When C2SiTi (space group P3m1) (external pressure of 9 GPa) is calculated with N12, the theoretical E_g^dir is 0.907 eV.